First-principles data

B3LYP predicts that zincblende AlP (space group F4̄3m, no. 216) has an atomic volume of 21.0 Å^3/atom.
r²SCAN gives Sc₃SbO₇ (space group C222₁, no. 20) an atomic volume of 11.5 Å^3/atom.